Simulation summary

| Compound | Space group | System | observed | Functional | Remark | Ionization potential (IP) [eV] |
|---|---|---|---|---|---|---|
| MoWO4 | - | two-dimensional crystal | - | PBEsol | - | 6.5 |
| trigonal HgCd2SeTe2 (11-20) | No. 156 | film thickness 4.5 Å | - | LDA | - | 5.5 |
| InSbSe3 | - | two-dimensional crystal | - | HSE06 | doubtful | 6.2 |
| AlSb | F-43m | (110) surface, 13.1 Å film | ionisation energy = 5.22 eV (single crystal, (110) face, 2e+17 carriers per cm³, 300 K, p-type, photoemission threshold) | r²SCAN | - | 5.1 |